Simulation summary

Q: What does Hartree-Fock give for InBr2Cl (space group C2) (remark: doubtful: it includes the strain energy of another functional's geometry)?
A: The excess enthalpy over a mechanical mixture of C2/m InCl3 and C2/m InBr3 is 2.311 meV atom⁻¹.